formula  symmetry  case  theory  remark  result
ZnV₂Nb₃  Cmmm  -  HSE03  doubtful: it relaxed to a cell whose proportions differ from the given one's by over 8%  density of states within about 0.4 eV of the Fermi level 0.848 states/eV per atom; highest zone-centre vibration of the computed cell 274.3 cm⁻¹; energy of mixing from V5Zn and Nb5Zn in the Cmmm structure 22.79 meV/atom
Al₈Sr₃Ba  P3m1  cell parameters taken from BaCa₃Al₈  rev-vdW-DF2  -  density of states within about 0.4 eV of the Fermi level 0.475 states/eV per atom
NiGe2  Pnnm  -  GGA-PBEsol  -  density of states within about 0.4 eV of the Fermi level 0.385 states/eV per atom; shear modulus (Hill average) 58.73 GPa; Young's modulus (Hill average) 152.1 GPa; highest zone-centre vibration of the computed cell 278.5 cm⁻¹; Poisson's ratio (Hill average) 0.295; longitudinal speed of sound in a polycrystal 5.193 km/s
MoNbS₄  Pm  -  HSE06+D3(BJ)  -  density of states within about 0.4 eV of the Fermi level 0.341 states/eV per atom
Ni₄Pt₂PdCoGe₂Si₂  I4mm  -  GGA-PBEsol  -  density of states within about 0.4 eV of the Fermi level 0.410 states/eV per atom; shear modulus (Hill average) 63.23 GPa; Young's modulus (Hill average) 172.7 GPa; highest zone-centre vibration of the computed cell 420.1 cm⁻¹; energy of mixing from PdPtNi2GeSi and CoPtNi2GeSi in the P4mm structure -1.933 meV/atom; Poisson's ratio (Hill average) 0.365
WNb₃O₈  Pm-3m  uniaxially strained by +2.4% along [111]  DFT-LDA  -  density of states within about 0.4 eV of the Fermi level 1.074 states/eV per atom; energy relative to the unstrained cell 2.555 meV/atom; uniaxial stress, positive in tension 4.262 GPa
SnTa₃  Cmmm  -  r²SCAN  -  density of states within about 0.4 eV of the Fermi level 0.662 states/eV per atom
Zn₃Cd₂Rh  P4/mmm  -  SOGGA  -  density of states within about 0.4 eV of the Fermi level 0.322 states/eV per atom
Al₉Pt₂Sr  P6/mmm  -  GGA-PBEsol  -  density of states within about 0.4 eV of the Fermi level 0.367 states/eV per atom; shear modulus (Hill average) 41.18 GPa; Young's modulus (Hill average) 106.7 GPa; elastic constant C11 157.2 GPa; elastic constant C12 90.25 GPa; elastic constant C13 45.94 GPa
Ir₄LuLaB₄N₂  Cmmm  -  r²SCAN-L  -  density of states within about 0.4 eV of the Fermi level 0.182 states/eV per atom
SnInMg₂Sr  Fmm2  -  GGA-PBEsol  -  density of states within about 0.4 eV of the Fermi level 0.295 states/eV per atom
TiSc  P-3m1  periodic 2/2 multilayer  r²SCAN  -  density of states within about 0.4 eV of the Fermi level 1.066 states/eV per atom; spin polarisation near the Fermi level -10.98 %; largest spin moment on one atom 0.394 μB
GaAu₂BaGe  F222  -  r²SCAN+rVV10  -  density of states within about 0.4 eV of the Fermi level 0.437 states/eV per atom
CsCl-type AlPd  -  -  r²SCAN  -  density of states within about 0.4 eV of the Fermi level 0.292 states/eV per atom
zirconium monosulfide  Cmcm  -  r²SCAN+SOC  -  density of states within about 0.4 eV of the Fermi level 0.389 states/eV per atom
InZn₃Ag₄La₂  Amm2  -  GGA-PBEsol  -  density of states within about 0.4 eV of the Fermi level 0.661 states/eV per atom; highest zone-centre vibration of the computed cell 228.6 cm⁻¹
MgMnNi4Au2N2  I4/mmm  -  HSE12s  not the ground state  density of states within about 0.4 eV of the Fermi level 0.195 states/eV per atom; spin polarisation near the Fermi level -8.54 %; largest spin moment on one atom 3.707 μB
cadmium selenide  P6₂22  -  optPBE-vdW  -  density of states within about 0.4 eV of the Fermi level 0.088 states/eV per atom
Ti3Nb2Pd  P4/mmm  -  HSE  -  density of states within about 0.4 eV of the Fermi level 1.030 states/eV per atom
Ti2TaMoNb2C6  C2  -  r²SCAN+rVV10+SOC  -  density of states within about 0.4 eV of the Fermi level 0.324 states/eV per atom
platinum monogermanide  Imm2  cell parameters taken from SnGe  r²SCAN  -  density of states within about 0.4 eV of the Fermi level 0.509 states/eV per atom; highest zone-centre vibration of the computed cell 225.6 cm⁻¹
Hf3ZrV2N6  P-6m2  on the lattice of Hf3ZrNb2N6  GGA-PBEsol  -  density of states within about 0.4 eV of the Fermi level 0.537 states/eV per atom
In3B4P4As3  R3m  -  optB86b-vdW  -  density of states within about 0.4 eV of the Fermi level 0.192 states/eV per atom
B31 nickel monosilicide  -  -  optB88-vdW  -  density of states within about 0.4 eV of the Fermi level 0.280 states/eV per atom
Co₂Ru₂YLaB₄  C222  -  GGA-PBEsol  -  density of states within about 0.4 eV of the Fermi level 0.442 states/eV per atom; shear modulus (Hill average) 77.05 GPa; Young's modulus (Hill average) 193.6 GPa; highest zone-centre vibration of the computed cell 722.5 cm⁻¹; energy of mixing from LaRuCoB2 and YRuCoB2 in the I-4m2 structure 13.76 meV/atom; Poisson's ratio (Hill average) 0.257
NiY₂Mg  Cmmm  -  r²SCAN+rVV10  -  density of states within about 0.4 eV of the Fermi level 0.706 states/eV per atom
RuMgO₄  Pnc2  +0.8% (001) biaxial strain  r²SCAN  -  density of states within about 0.4 eV of the Fermi level 0.622 states/eV per atom; energy relative to the unstrained cell 0.858 meV/atom; mean in-plane stress, positive in tension 1.586 GPa
Ga₃AlInCuO₈  R3m  -  r²SCAN  -  density of states within about 0.4 eV of the Fermi level 0.399 states/eV per atom; highest zone-centre vibration of the computed cell 742.1 cm⁻¹; energy of mixing from CuInAl4O8 and CuInGa4O8 in the F-43m structure 2.529 meV/atom
Ti6NbMo2Ni3  Cmmm  -  GGA-PBEsol  doubtful: it relaxed to a cell whose proportions differ from the given one's by over 8%  density of states within about 0.4 eV of the Fermi level 1.001 states/eV per atom; shear modulus (Hill average) 55.30 GPa; Young's modulus (Hill average) 149.5 GPa; highest zone-centre vibration of the computed cell 292.6 cm⁻¹; energy of mixing from Ti2NbNi and Ti2MoNi in the P4/mmm structure 8.201 meV/atom; Poisson's ratio (Hill average) 0.352
AgPd₂SrBa  C2  -  AM05  -  density of states within about 0.4 eV of the Fermi level 0.398 states/eV per atom; energy of mixing from Sr2Pd2Ag and Ba2Pd2Ag in the Immm structure 5.351 meV/atom
In₆N₃PAs₂  P31m  pressurized to 8 GPa  OFR2  -  density of states within about 0.4 eV of the Fermi level 0.136 states/eV per atom
In₂CuAg₃  Pm  -  r²SCAN  doubtful  density of states within about 0.4 eV of the Fermi level 0.243 states/eV per atom